According to r2SCAN, the (01-14) surface of SrZr2CN2 [P-3m1] has a surface energy of 1.05 J/m2.

According to r2SCAN, the tetragonal GaFe₂B₂(001) surface [I4₁/amd] has a surface energy of 1.65 J/m2.

At the r2SCAN+rVV10 level, the tetragonal magnesium cyanamide(100) surface [I4̄2d] shows a surface energy of 0.32 J/m2.

At the r2SCAN+rVV10 level, the (311) surface of Al4BiSb3 [P-43m] shows a surface energy of 0.81 J/m2.

At the r2SCAN level, the tetragonal Mo₃B₂(221) surface [P4/mbm] shows a surface energy of 3.07 J/m2.

At the LDA level, the (112) surface of GaTh2N2 [P4/nmm] shows a surface energy of 1.31 J/m2.

At the r2SCAN level, the monoclinic Tb₂SiO₅(102̄) surface [P2₁/c] shows a surface energy of 0.96 J/m2.

At the r2SCAN level, the tetragonal AlZn₂Nb(111) surface [P4/mmm] shows a surface energy of 1.94 J/m2.

According to r2SCAN, the monoclinic pentavanadium octasulfide(101) surface [C2/m] has a surface energy of 0.56 J/m2.

At the r2SCAN level, the (021) surface of TaBe [Cmcm] shows a surface energy of 3.14 J/m2.

According to r2SCAN, the monoclinic Al₄Ga₂Mg₂O₁₁(512̄) surface [C2/m] has a surface energy of 0.96 J/m2.

At the r2SCAN level, the trigonal Co₂SrF₆(21̄1̄2) surface [P3̄1m] shows a surface energy of 0.57 J/m2.

According to r2SCAN, the orthorhombic In₄IrSr(012) surface [Pmma] has a surface energy of 0.85 J/m2.

According to r2SCAN+U, the rhombohedral MoSc₃O₆(0001) surface [R3̄] (remark: may be polar) has a surface energy of 1.64 J/m2.

According to r2SCAN, the orthorhombic RhAlLa₂O₆(411) surface [Pmc2₁] has a surface energy of 1.48 J/m2.

At the r2SCAN+rVV10 level, the monoclinic SnZnCu₂TeSe₃(101̄) surface [Cm] shows a surface energy of 0.53 J/m2.

At the r2SCAN+rVV10 level, the tetragonal Zr₂N₂Te(001) surface [I4/mmm] shows a surface energy of 0.78 J/m2.

According to r2SCAN, the tetragonal InCsO₂(101) surface [I4̄2d] (another cut) has a surface energy of 0.76 J/m2.

At the r2SCAN level, the orthorhombic AuNb₂N(010) surface [Cmcm] shows a surface energy of 1.74 J/m2.

At the PBEsol level, the orthorhombic Au₃CuHf₄(021) surface [Pmm2] shows a surface energy of 1.77 J/m2.

According to r2SCAN, the monoclinic Ir₁₂Ta₃Ge₂(001) surface [P2₁/m] has a surface energy of 1.34 J/m2.

At the r2SCAN level, the (210) surface of PtGa [P213] shows a surface energy of 1.34 J/m2.

According to r2SCAN+rVV10, the orthorhombic MnLa₂N₃(110) surface [Immm] has a surface energy of 1.20 J/m2.

According to r2SCAN+rVV10, the (011) surface of KLiAgSbSe2S2 [C2] has a surface energy of 0.37 J/m2.